First-principles data

Crystal & Symmetry & Method & Remark & Electron effective mass m* [mₑ] \\
\hline
CsNa2SbSeS3 & Cm & r2SCAN & - & 0.99 \\
Ag$_3$NbSe$_2$Te$_2$ & No. 35 & HSE06 & doubtful & 1.02 \\